Calculated properties

- Ga3InAs4 under +1.4% strain: DFT-PBEsol energy above the binaries 17.3 meV per atom
- 30 µm 4H-GaN drift layer doped at 2×10¹⁵ cm⁻³: DFT-PBEsol energy above the binaries 3.4 meV per atom
- In4AsP3 film of thickness 0.8 µm and doping density 2 × 10^16 cm^-3: DFT-PBEsol energy above the binaries 4.5 meV per atom
- cubic (3C) AlN film 10 microns thick with a dopant density of 1 x 10^16 cm^-3: DFT-PBEsol energy above the binaries 22.7 meV per atom
- GaIn3As3P under −1% strain: DFT-PBEsol energy above the binaries 33.9 meV per atom
- GaIn3As4 under −1.5% strain: DFT-PBEsol energy above the binaries 13.2 meV per atom
- Ga4As3Sb under +1% strain: DFT-PBEsol energy above the binaries 25.4 meV per atom
- cubic (3C) AlN film 7 microns thick with a dopant density of 1 x 10^16 cm^-3: DFT-PBEsol energy above the binaries 22.7 meV per atom
- 0.8 µm of GaP, doped to 1e15 cm⁻³: DFT-PBEsol energy above the binaries 0.0 meV per atom
- 1-µm-thick Ga4AsP3 layer doped at 1 × 10¹⁵ cm⁻³: DFT-PBEsol energy above the binaries 6.5 meV per atom
- cubic (3C) SiC layer with a thickness of 8 µm and a doping density of 2 × 10¹⁵ cm⁻³: DFT-PBEsol energy above the binaries 0.0 meV per atom
- 0.5-µm-thick Al3GaAs3P layer doped at 1 × 10¹⁵ cm⁻³: DFT-PBEsol energy above the binaries 11.5 meV per atom
- Ga3InSb4 at +1.4% strain: DFT-PBEsol energy above the binaries 13.3 meV per atom
- 20 µm of 3C-AlGaN2, doped to 6e15 cm⁻³: DFT-PBEsol energy above the binaries 16.0 meV per atom
- 1-µm-thick Al3GaAs3Sb layer doped at 1 × 10¹⁵ cm⁻³: DFT-PBEsol energy above the binaries 54.0 meV per atom
- 2H-BP with a thickness of 10 µm and a doping density of 1 × 10¹⁶ cm⁻³: DFT-PBEsol energy above the binaries 7.2 meV per atom
- 1.5-µm-thick Al4AsSb3 layer doped at 1 × 10¹⁵ cm⁻³: DFT-PBEsol energy above the binaries 23.0 meV per atom
- 0.7-µm-thick Al3InAs4 layer doped at 1 × 10¹⁵ cm⁻³: DFT-PBEsol energy above the binaries 8.6 meV per atom
- 3C-C layer (20 µm, 2.8e16 cm⁻³ doping): DFT-PBEsol energy above the binaries 0.0 meV per atom
- 1-µm-thick InP layer doped at 1 × 10¹⁵ cm⁻³: DFT-PBEsol energy above the binaries 0.0 meV per atom
- Ga3InAs2Sb2 under −2% strain: DFT-PBEsol energy above the binaries 53.0 meV per atom
- 1.52 µm of (GeSi)(Si), doped to 2e15 cm⁻³: DFT-PBEsol energy above the binaries 7.9 meV per atom
- 1 µm of Al4As3Sb, doped to 1e15 cm⁻³: DFT-PBEsol energy above the binaries 27.3 meV per atom
- In2AsP at +2% strain: DFT-PBEsol energy above the binaries 5.9 meV per atom
- Al3InP4 film of thickness 1.4 µm and doping density 3 × 10^16 cm^-3: DFT-PBEsol energy above the binaries 8.6 meV per atom
- 0.95-µm-thick Al3GaSb4 layer doped at 1 × 10¹⁵ cm⁻³: DFT-PBEsol energy above the binaries 3.1 meV per atom
- 1.15 µm of AlGaSb2, doped to 1e15 cm⁻³: DFT-PBEsol energy above the binaries 4.2 meV per atom
- InSb under −0.4% strain: DFT-PBEsol energy above the binaries 0.0 meV per atom
- cubic (3C) Ga3InN4 layer with a thickness of 20 µm and a doping density of 5 × 10¹⁵ cm⁻³: DFT-PBEsol energy above the binaries 49.4 meV per atom
- AlIn3Sb4 at −0.6% strain: DFT-PBEsol energy above the binaries 4.7 meV per atom
- GaSb under +1.25% strain: DFT-PBEsol energy above the binaries 0.0 meV per atom
- Ga2In2As3P at +0.1% strain: DFT-PBEsol energy above the binaries 36.4 meV per atom